First-principles data

compound & system & theory & remark & result \\
\hline
EtOH adsorbed on amorphous Al2O3 with 7.2 OH per nm² & adsorbed without dissociation, 0.90/nm² & HSE06-D3//r2SCAN+rVV10 & not checked against measurements; one small patch, and a learned potential made the glass; the surface is metastable, as it has a lower form & adsorption energy (negative if bound) -1.08 eV \\
atomic O adsorbed on bare tetragonal SrTiO3(001), TiO2-ended & coverage of 0.83 × 10¹⁴ cm⁻² & r2SCAN+rVV10 & not checked against measurements; the real surface's reconstruction is left out & adsorption energy (negative if bound) -2.61 eV; adsorption energy (against half a free O2 molecule) 0.22 eV \\
Ti(CH$_3$)Cl$_3$/C54-TiSi$_2$(111) (Si-terminated) & - & RPBE//rev-vdW-DF2 & the same calculation in rev-vdW-DF2 missed its lab check; some starts fell apart, so it may be short-lived & adsorption energy (negative if bound) 0.09 eV; formation energy (against Ti(s), CH4(g), HCl(g) and H2(g)) -2.73 eV \\
Al(dmap)(CH3)2 adsorbed on Ni(111) & dmap: 1-dimethylamino-2-propoxide & optB88-vdW//rev-vdW-DF2 & the same calculation in rev-vdW-DF2 missed its lab check & adsorption energy (negative if bound) -1.38 eV; formation energy (against Al(s), CH4(g), H2O(g), NH3(g) and H2(g)) 2.53 eV \\
GeH$_4$ on 2×1-reconstructed Si$_{0.5}$Ge$_{0.5}$(100) with both atoms of each dimer capped by one H & adsorbed without dissociation, 0.82/nm² & rev-vdW-DF2//r2SCAN+rVV10 & not checked against measurements; one random arrangement of the alloy & adsorption energy (negative if bound) -0.20 eV \\
cyclo[C(CH2CH3)CH2CH2CH2CH2CH] adsorbed on Mo(321) & - & RPBE//rev-vdW-DF2 & the same calculation in rev-vdW-DF2 missed its lab check & adsorption energy (negative if bound) -0.35 eV; formation energy (against CH4(g) and H2(g)) 7.15 eV \\
HfCl4 adsorbed on hydroxylated hexagonal La2O3(0001), with 10.0 OH per nm² & coverage 0.83 per nm², intact & HSE06-D3//r2SCAN+rVV10 & not checked against measurements; one of several forms of this termination; the surface is metastable, as it has a lower form; a bond of the surface opens & adsorption energy (negative if bound) -4.26 eV \\
C2H4 adsorbed on Co/Si-terminated CoSi(100) precovered with 15.4 Si per nm² & 1.17 nm² cell & optB88-vdW//rev-vdW-DF2 & the same calculation in rev-vdW-DF2 missed its lab check on clean surfaces; the surface itself rearranges & adsorption energy (negative if bound) -1.78 eV; change in adsorption energy from the clean surface (positive if weaker) -0.51 eV \\
ZrCp(NMe2)3 adsorbed on bare anatase TiO2(101) & adsorbed without dissociation, 0.52/nm² & HSE06-D3//r2SCAN+rVV10 & not checked against measurements & adsorption energy (negative if bound) -1.94 eV \\
atomic F adsorbed on W(110), with half a layer of O in threefold hollows (2×1) & coverage of 0.88 × 10¹⁴ cm⁻² & RPA@PBEsol//r2SCAN+rVV10 & not checked against measurements & adsorption energy (negative if bound) -4.14 eV \\
Pt(MeCp)Me3 adsorbed on hydroxylated bixbyite Y2O3(111), with 3.1 bridging OH per nm² & adsorbed without dissociation, 0.52/nm² & RPBE-D3//r2SCAN+rVV10 & not checked against measurements & adsorption energy (negative if bound) -0.95 eV \\
SiH$_2$Cl$_2$/Si(100)-(2×1)-Cl (one Cl bonded to each dimer atom) & adsorbed without dissociation, 0.85/nm² & RPA+rSE@PBEsol//r2SCAN+rVV10 & not checked against measurements & adsorption energy (negative if bound) -0.23 eV \\
nickel acetylacetonate, Ni(acac)2, on clean Cu(111) & adsorbed without dissociation, 0.67/nm² & rev-vdW-DF2 & the same calculation in r2SCAN+rVV10 missed its lab check & adsorption energy (negative if bound) -1.40 eV \\
AlMe2Cl adsorbed on fluorinated MgO(111), with 13.1 bridging F per nm² & adsorbed without dissociation, 1.09/nm² & RPBE-D3//r2SCAN+rVV10 & not checked against measurements; counts from the monomer, though the vapour can be largely dimers & adsorption energy (negative if bound) -0.51 eV \\
SiMe3(NMe2) adsorbed on amorphous SiO2 with 4.1 Si-CH3 per nm² & adsorbed without dissociation, 0.69/nm² & r2SCAN+rVV10 & not checked against measurements; one small patch, and a learned potential made the glass & adsorption energy (negative if bound) -0.61 eV \\
AlHMe2 adsorbed on bare NiAl(110) & adsorbed without dissociation, 1.08/nm² & r2SCAN+rVV10 & this method missed its lab check; partly dissociated, with a bond stretched by over 18%; counts from the monomer, though the vapour can be largely dimers & adsorption energy (negative if bound) -2.07 eV \\
adsorbed cyclo-C(CHCH$_3$)CHCHCHCH on the (0001) surface of ruthenium & - & RPBE//rev-vdW-DF2 & the same calculation in rev-vdW-DF2 missed its lab check & adsorption energy (negative if bound) -1.74 eV; formation energy (against CH4(g) and H2(g)) 7.29 eV \\
CoCl$_2$/Co(0001) & - & rev-vdW-DF2 & this method missed its lab check & adsorption energy (negative if bound) -3.39 eV; formation energy (against Co(s), HCl(g) and H2(g)) -1.89 eV \\
Zr(N(CH3)2)4 adsorbed on Si-terminated ZrSi2(021) (axes c < a < b) & - & RPBE//rev-vdW-DF2 & the same calculation in rev-vdW-DF2 missed its lab check & adsorption energy (negative if bound) 0.30 eV; formation energy (against Zr(s), CH4(g), NH3(g) and H2(g)) 7.92 eV \\
H$_2$O adsorbate on NH$_2$/NH-terminated β-Si$_3$N$_4$(10-10) (4.5 NH$_2$ nm⁻², 4.5 NH nm⁻²) & adsorbed without dissociation, 0.76/nm² & r2SCAN+rVV10 & not checked against measurements & adsorption energy (negative if bound) -0.60 eV \\
SiMe3(NHSiMe3) adsorbed on AlN(0001), with NH2 on three in four of the top Al atoms and NH3 on the rest & adsorbed without dissociation, 1.00/nm² & r2SCAN+rVV10 & not checked against measurements; the slab has an unscreened polarization field & adsorption energy (negative if bound) -0.60 eV \\
PF$_3$ on P/Rh(111) at an P precoverage of 5.1 atoms/nm² & slab area 1.57 × 10⁻¹⁴ cm² per cell & optB88-vdW//rev-vdW-DF2 & the same calculation in rev-vdW-DF2 missed its lab check on clean surfaces; the surface itself rearranges & adsorption energy (negative if bound) -1.45 eV \\
cyclo[CH(SiI3)CHCHCHCH] adsorbed on Si-terminated NiSi2(111) & - & rev-vdW-DF2 & this method missed its lab check & adsorption energy (negative if bound) -1.69 eV; formation energy (against HI(g), SiH4(g), CH4(g) and H2(g)) 2.12 eV \\
InMe3 adsorbed on a free monolayer of h-BN & adsorbed without dissociation, 0.74/nm² & r2SCAN+rVV10 in VASP & not checked against measurements & adsorption energy (negative if bound) -0.61 eV \\
SiH2(NEt2)2 adsorbed on bare Ge(100), with buckled dimers (p(2×2)) & coverage 0.39 per nm², intact & rev-vdW-DF2//r2SCAN+rVV10 & the same calculation in r2SCAN+rVV10 missed its lab check & adsorption energy (negative if bound) -1.21 eV \\
CH$_3$I on Al/Co-terminated CoAl(110) & - & r2SCAN+rVV10//rev-vdW-DF2 & the same calculation in rev-vdW-DF2 missed its lab check; the slab's lower magnetic state isn't used & adsorption energy (negative if bound) -1.24 eV; formation energy (against CH4(g), HI(g) and H2(g)) -0.51 eV \\
atomic F on hydroxylated m-HfO$_2$(001) (7.6 bridging OH/nm²) & coverage of 0.95 × 10¹⁴ cm⁻² & RPBE-D3//r2SCAN+rVV10 & not checked against measurements; a bond of the surface opens & adsorption energy (negative if bound) -2.51 eV; adsorption energy (against half a free F2 molecule) -1.53 eV \\
atomic Cl adsorbed on fluorinated monoclinic ZrO2(-111), with 18.0 F per nm² & coverage 0.75 per nm² & rev-vdW-DF2//r2SCAN+rVV10 & not checked against measurements; the surface is metastable, as it has a lower form & adsorption energy (negative if bound) -0.39 eV; adsorption energy (against half a free Cl2 molecule) 1.02 eV \\
AlCl3 adsorbed on bare IrO2(110) & coverage 0.83 per nm², intact & rev-vdW-DF2 & the same calculation in r2SCAN+rVV10 missed its lab check; partly dissociated, with a bond stretched by over 18%; the thin slab distorts; counts from the monomer, though the vapour can be largely dimers & adsorption energy (negative if bound) -3.77 eV \\
SiCl2 adsorbed on Ni/Si-terminated NiSi(111) & - & RPBE//rev-vdW-DF2 & the same calculation in rev-vdW-DF2 missed its lab check & adsorption energy (negative if bound) -1.79 eV; formation energy (against HCl(g), SiH4(g) and H2(g)) -1.87 eV \\
HfCp(NMe2)3 adsorbed on 4H-SiC(0001), with one H on each top Si atom & coverage 1.02 per nm², intact & HSE06-D3//r2SCAN+rVV10 & not checked against measurements & adsorption energy (negative if bound) -0.81 eV \\
surface-bound MoOI on silicon-terminated tetragonal MoSi$_2$(112) & - & rev-vdW-DF2 & this method missed its lab check & adsorption energy (negative if bound) -5.92 eV; formation energy (against Mo(s), HI(g), H2O(g) and H2(g)) -2.48 eV \\